First-principles data

Within VASP (PBEsol, Makov-Payne), isolated tin in 5-nm-thick HfO2 atop 3-nm-thick SiO2 is found to have a binding energy of 0.000 eV, a memory window of 3.77 V, a log10 of the retention time in s of 3.01 and a log10 of the erase time in s of -4.36.